First-principles data

* ordered Cd0.5Zn0.5SnSb2 (Fmm2): MACE-MPA-0 (machine-learned potential) energy relative to the I-4 order -3.101 meV/atom
* ordered In0.5Ga0.25Al0.25N (Ama2): MS2 (remark: doubtful: it includes the strain energy of another functional's geometry) energy relative to the I-4 order 34.35 meV/atom
* SrCaZrTiO6 (P-42c): DFT (LDA) energy relative to the I-4 order 15.62 meV/atom
* HgIn2Te4 (Ama2): PET-OMat-S (machine-learned potential) energy relative to the I-4 order 12.37 meV/atom
* ZnGa2S4 (Aem2): PET-OMAD-S (machine-learned potential) energy relative to the I-4 order 14.06 meV/atom
* zinc gallium telluride (Ama2): HSE06+D3(BJ) (remark: doubtful: it includes the strain energy of another functional's geometry) energy relative to the I-4 order 17.07 meV/atom
* MgAg2SiTe4 (Ama2): PBEsol+D3(BJ) (remark: doubtful: it includes the strain energy of another functional's geometry) energy relative to the I-4 order 96.08 meV/atom
* CdS4Sc2 (Ama2): DFT-r2SCAN (remark: doubtful: it includes the strain energy of another functional's geometry) energy relative to the I-4 order -48.84 meV/atom
* ordered AgGa0.5Al0.5S2 (Aem2): HSE03 (remark: doubtful: it includes the strain energy of another functional's geometry) energy relative to the I-4 order 68.55 meV/atom
* GeMgN4Pb2 (Aem2): DFT-r2SCAN (remark: doubtful: it includes the strain energy of another functional's geometry) energy relative to the I-4 order 15.99 meV/atom
* Ag2CdSe4Si (Aem2): RPBE (remark: doubtful: it includes the strain energy of another functional's geometry) energy relative to the I-4 order 5.702 meV/atom
* indium zinc sulfide (Fmm2): PET-OMat-S (machine-learned potential) energy relative to the I-4 order -1.550 meV/atom
* ordered ZnS0.25Se0.5Te0.25 (Fmm2): DFT-PBEsol (remark: doubtful: it includes the strain energy of another functional's geometry) energy relative to the I-4 order -7.367 meV/atom
* AlBiLaO6Sc (P4/n): DFT-r2SCAN (remark: doubtful: it includes the strain energy of another functional's geometry) energy relative to the I-4 order 4.968 meV/atom
* Au2Se4SnZn (I-42m): DFT-PBEsol energy relative to the I-4 order 15.11 meV/atom
* BaHfO6SnSr (P42/m): LAK (remark: doubtful: it includes the strain energy of another functional's geometry) energy relative to the I-4 order -0.213 meV/atom
* ordered MgSn0.5Si0.5N2 (I-42m): PET-OMat-S+D3(BJ) (machine-learned potential) energy relative to the I-4 order 20.32 meV/atom
* ordered In0.25Ga0.25Al0.5N (Ama2): PET-OMat-S (machine-learned potential) energy relative to the I-4 order 3.284 meV/atom